First-principles data

Formula	Space group	Case	Theory	Work function [eV]
Cu3In2	P-3m1	(0001) surface, 10.8 Å film	DFT (LDA)	4.33